Simulation summary

compound & space group & case & method & remark & result \\
\hline
Al$_2$GaSb$_3$ & P3m1, #156 & - & PBEsol & - & lattice parameter a 4.351 Å; cell length c 10.64 Å; density 4.653 g/cm^3; avg. NN distance r$_{NN}$ 2.659 Å; shortest center-to-vertex distance in the Sb coordination polyhedron 2.648 Å; longest Sb–neighbour distance in the first coordination sphere 2.672 Å \\
CdO$_6$Zn$_5$ & P3m1, #156 & - & PET-OMAD-S (machine-learned potential) & - & V/N 12.4 Å³/atom \\
Cu$_3$NbTi & I4mm, #107 & shear strain of +2.25% between the [110] and [001] directions & LDA & - & magnetic moment 0.00 μB/atom \\
CrErFe$_{11}$ & Imm2, #44 & - & PBE & - & V/N 12.7 Å³/atom \\
N$_3$Nb$_2$Zr & P$\bar{3}$m1, #164 & - & PET-OMat-S (machine-learned potential) & - & formation energy per atom -1.22 eV atom⁻¹ \\
Ge$_2$PbSi$_7$ & R3m, #160 & - & PBE & - & V/N 22.9 Å³/atom \\
Sc2In3AlN6 & Fmmm & Fmmm order with 67% unlike pairs & PET-MAD-S 1.6 (machine-learned potential) & - & formation energy per atom -0.85 eV atom⁻¹ \\
CoMnNiPt & Pmmm, #47 & (100)-plane biaxial strain: -1.5% & PBEsol & - & calculated bandgap energy 0.00 eV \\
AlLuN$_4$Sc$_2$ & I$\bar{4}$m2, #119 & - & revTPSS & doubtful: it includes the strain energy of another functional's geometry & formation energy per atom -1.69 eV atom⁻¹ \\
HfZrTi2Si4 & Pm & +1.2% biaxial strain in the (001) plane & PBEsol & - & V/N 16.1 Å³/atom \\
ordered Sn$_{0.5}$Ge$_{0.5}$ & R$\bar{3}$m, #166 & uniaxial [11$\bar{2}$0] strain of +2.25%, laterally clamped & PET-MAD-S 1.6 (machine-learned potential) & - & strain energy 4.066 meV per atom; uniaxial stress σ (positive in tension) 1.984 GPa \\
Be$_5$Zr & P6/mmm, #191 & - & vdW-DF-cx & doubtful: the result may have an error that comes from the set-up or the analysis & compression modulus 117 GPa \\
MnNbO$_4$ & Cmmm, #65 & - & LDA & not the ground state; doubtful & V/N 10.1 Å³/atom \\
ordered Sn$_{0.5}$Si$_{0.5}$O$_2$ & Cmmm, #65 & +2.4% (010) biaxial strain, out-of-plane dimension fixed & MACE-MPA-0 (machine-learned potential) & - & strain energy 23.62 meV per atom; ⟨σ$_∥$⟩ (tension positive) 14.55 GPa \\
La$_3$Sn & Pm$\bar{3}$m, #221 & - & r²SCAN & - & compression modulus 45 GPa \\
Au$_3$CuSn$_4$ & P2/m, #10 & +3% uniaxial strain parallel to [001] & PET-OMat-S (machine-learned potential) & - & V/N 23.0 Å³/atom \\
ordered GeS$_{0.2}$Te$_{0.8}$ & I4/mmm, #139 & under 2 GPa & PBE & - & calculated bandgap energy 0.00 eV \\
ordered In$_{0.8}$Al$_{0.2}$Sb & Imm2, #44 & - & PET-OMAD-S (machine-learned potential) & - & V/N 33.4 Å³/atom \\
C$_6$GePb$_3$ & Cm, #8 & - & PBE & - & electronic density of states near the Fermi level (within about 0.2 eV) 0.283 states/eV per atom \\
TlGaSeTe & C2 & +3.38% shear strain between [100] and [010] & PBE0@PBE & - & calculated minimum direct band gap 1.616 eV \\
Nb$_5$S$_4$ & I4/m, #87 & - & PET-OMat-S (machine-learned potential) & - & formation energy per atom -0.88 eV atom⁻¹ \\
TaMoS3Se & P3m1 & +2% uniaxial strain along [1-100] & rev-vdW-DF2 & - & lattice parameter a 3.321 Å; cell length c 12.41 Å; density 6.413 g/cm^3; avg. NN distance r$_{NN}$ 2.465 Å; shortest center-to-vertex distance in the Ta coordination polyhedron 2.451 Å; longest Ta–neighbour distance in the first coordination sphere 2.601 Å \\
GeSb$_2$Se$_4$ & - & two-dimensional structure, in-plane uniaxial ε = -1%, ⊥ shortest lattice translation & rev-vdW-DF2 & - & strain energy 0.543 meV per atom; 2D uniaxial stress σ (positive in tension) -0.871 N/m \\
Al$_2$B$_2$N$_3$P & Pm, #6 & - & WC & - & directionally averaged hole effective mass (harmonic mean) 0.388 m_e \\